DFT results

compound & space group & functional & hole effective mass along the b axis [mₑ] & effective hole mass along the crystallographic c axis [mₑ] & a-axis hole effective mass [mₑ] \\
\hline
Ag8SnTe6 & Pmn21 & r²SCAN+rVV10 & 0.35 & 1.1 & 2.1 \\